First-principles data

## Al<sub>3</sub>GaSb<sub>3</sub>As (space group R3m)
DFT (PBEsol) results
ΔE<sub>f</sub>: -0.16 eV/atom

## PbCdTe<sub>2</sub> (space group R-3m)
MACE-MPA-0 (machine-learned potential) results
ΔE<sub>f</sub>: -0.37 eV/atom

## NbW<sub>3</sub>Se<sub>8</sub> (space group Pmm2)
PET-OMAD-S (machine-learned potential) results
remark: doubtful: it includes the strain energy of another functional's geometry
ΔE<sub>f</sub>: -0.67 eV/atom

## YSc<sub>3</sub>In<sub>2</sub>N<sub>6</sub> (space group C2/m)
DFT (PBEsol) results
ΔE<sub>f</sub>: -1.24 eV/atom

## BaHf2O6Sr (space group I-42m, tetragonal)
DFT (PBEsol) results
ΔE<sub>f</sub>: -3.49 eV/atom

## KPt<sub>2</sub>Se<sub>3</sub> (space group R-3m)
DFT-LDA results
remark: doubtful: it includes the strain energy of another functional's geometry
ΔE<sub>f</sub>: -0.61 eV/atom

## AlIn<sub>2</sub>Ga<sub>9</sub>Se<sub>12</sub> (space group P31m)
DFT-LDA results
remark: doubtful: it includes the strain energy of another functional's geometry
ΔE<sub>f</sub>: -0.53 eV/atom

## InAl3O6 (space group Cm)
PBE+D3(BJ) results
remark: doubtful: it includes the strain energy of another functional's geometry
ΔE<sub>f</sub>: -2.63 eV/atom

## Pt<sub>4</sub>Pd<sub>2</sub>Si<sub>3</sub> (space group Amm2)
PET-OMat-S (machine-learned potential) results
ΔE<sub>f</sub>: -0.65 eV/atom

## SnS<sub>2</sub> (space group I-42d)
DFT (PBE) results
remark: doubtful: it includes the strain energy of another functional's geometry
ΔE<sub>f</sub>: -0.32 eV/atom
experiment: SnS2 (P-3m1): formation enthalpy -167 kJ/mol (298 K)

## PtNiO<sub>4</sub> (space group C2/m)
vdW-DF-C09 results
remark: doubtful: it includes the strain energy of another functional's geometry
ΔE<sub>f</sub>: -0.76 eV/atom

## TaNb2Se6 (space group C2/m), sheet, 1 layer
PBE+D3(BJ) results
ΔE<sub>f</sub>: -0.70 eV/atom

## 1T-CrTe<sub>2</sub>, 2D form, 1L nanosheet
PET-OMat-S (machine-learned potential) results
remark: doubtful: it includes the strain energy of another functional's geometry
ΔE<sub>f</sub>: -0.19 eV/atom

## KAg<sub>2</sub>AsO<sub>4</sub> (space group I-42m)
DFT (PBEsol) results
ΔE<sub>f</sub>: -1.01 eV/atom

## K4Sn5Si7P12 (space group Pm)
DFT (PBEsol) results
remark: doubtful: it includes the strain energy of another functional's geometry
ΔE<sub>f</sub>: -0.23 eV/atom

## Mg3Cd (space group Pm-3m)
DFT (PBE) results
remark: doubtful: it includes the strain energy of another functional's geometry
ΔE<sub>f</sub>: -0.04 eV/atom
experiment: Mg3Cd (DO19, P63/mmc): formation enthalpy -22.6 kJ/mol

## CsAg2Cl2I (space group P21/m)
PET-OMat-S (machine-learned potential) results
ΔE<sub>f</sub>: -1.05 eV/atom

## BaSrHfTiO<sub>6</sub> (space group F-43m)
DFT (PBE) results
ΔE<sub>f</sub>: -3.26 eV/atom

## Na4SiGeO6 (space group Cm)
DFT (PBE) results
ΔE<sub>f</sub>: -2.05 eV/atom

## GaAlAsSb (space group P3m1)
MACE-MPA-0 (machine-learned potential) results
ΔE<sub>f</sub>: -0.27 eV/atom

## SiGe<sub>3</sub>O<sub>8</sub> (space group C2)
DFT (PBEsol) results
remark: doubtful: it includes the strain energy of another functional's geometry
ΔE<sub>f</sub>: -1.98 eV/atom

## LaNi<sub>2</sub>Ge<sub>2</sub> (space group I4/mmm)
r2SCAN meta-GGA results
ΔE<sub>f</sub>: -0.70 eV/atom

## Sn<sub>2</sub>Ge<sub>2</sub>S<sub>5</sub>Se<sub>3</sub> (space group Cm)
SevenNet-l3i5 (machine-learned potential) results
ΔE<sub>f</sub>: -0.25 eV/atom

## Ag<sub>4</sub>Br<sub>3</sub>Cl (space group Pm-3m)
DFT (PBEsol) results
ΔE<sub>f</sub>: -0.39 eV/atom

## AlGaSb<sub>2</sub> (space group Cm)
r2SCAN meta-GGA results
remark: doubtful: it includes the strain energy of another functional's geometry
ΔE<sub>f</sub>: -0.23 eV/atom

## ferroelectric orthorhombic HfO<sub>2</sub>
DFT-LDA results
remark: doubtful: it includes the strain energy of another functional's geometry
ΔE<sub>f</sub>: -3.97 eV/atom
experiment: HfO2 (phase not stated): formation enthalpy -1145 kJ/mol (298 K)

## Sn3SiO8 (space group P2)
r2SCAN meta-GGA results
ΔE<sub>f</sub>: -2.03 eV/atom

## Hf<sub>2</sub>P<sub>3</sub>I<sub>3</sub> (space group Pm)
PBE+D3(BJ) results
ΔE<sub>f</sub>: -0.57 eV/atom

## NaPb<sub>2</sub>LaTi<sub>4</sub>O<sub>12</sub> (space group P-42m)
DFT (PBE) results
ΔE<sub>f</sub>: -2.67 eV/atom

## AlGa<sub>2</sub>F<sub>9</sub> (space group P-3m1)
SevenNet-0 (machine-learned potential) results
ΔE<sub>f</sub>: -2.87 eV/atom

## LaAgCu (space group P-6m2)
MACE-MPA-0 (machine-learned potential) results
ΔE<sub>f</sub>: -0.24 eV/atom

## Pt4TeSSe6 (space group Pm)
DFT-LDA results
ΔE<sub>f</sub>: -0.33 eV/atom